Calculated properties

Crystal	Case	Functional	Average nearest-neighbour interatomic distance [Å]	Vertical distance between the top and bottom atoms [Å]	Separation between a replacement atom and the closest atom in the rest of the thin film [Å]
Mn2AlO6	(10-10) film, about 8 Å thick (on the ordered crystal's own axes), with Zn for the outermost Mn	PBEsol	1.836	6.960	1.879